Simulation summary

Compound  Space group  Method  Remark  net spin moment [μB per atom]
Ba2HHg2Nd2  I-4  r2SCAN+rVV10  4f moments left out; the magnetic order is undecided  0.14
Ba6Ge14O54Si9Te  P3  r2SCAN meta-GGA  -  0.00